Q: What does DFT-r2SCAN give for Nb2Fe3Al (P63/mmc)?
A: The largest local moment is 2.28 Bohr magnetons, the spontaneous magnetization is 0.00 T, the absolute value of the spin polarization at E$_F$ is 0.00 % and the ferromagnetic stabilization energy relative to the lowest competing magnetic order is -31 meV per magnetic atom.

Q: What does a photodiode's simulation (drift-diffusion from r2SCAN+U and HSE06, with an input set by hand) give for NiRaS$_2$ (Cmcm) (wavelength: 430, thickness: 400, diameter: 20, bias: 0.8, gap: HSE06, bands: semilocal, electron mobility: 26) (remark: with an input set by hand)?
A: The photodetector bandwidth is 9.20 GHz, the QE at 430 nm is 100 %, the bandwidth-efficiency product is 9.16 GHz and the J$_{sat}$ is 1831.3 A/cm².

Q: What does a learned potential, quasi-harmonic to first order, on a structure that the potential relaxed and DFT didn't give for S$_4$Sc$_5$Si (I4/m)?
A: The direction-averaged linear CTE at 300 K (MLIP) is 11.4 10⁻⁶/K, the mean linear thermal expansion coefficient from 300 to 1000 K predicted by a machine-learning potential is 12.4 10⁻⁶/K, the average Grüneisen parameter at 300 K from a machine-learning potential is 1.64, the constant-volume temperature derivative of pressure at 300 K from a machine-learned force field is 3.37 MPa/K, the a-axis CTE at 300 K (MLIP) is 11.4 10⁻⁶/K and the MLIP-predicted axial thermal expansion coefficient α$_b$ at 300 K is 11.4 10⁻⁶/K.

Task: estimate the DFT-r2SCAN result for AsS$_4$Th$_5$(105) surface (Immm).
Answer: electron work function 2.34 eV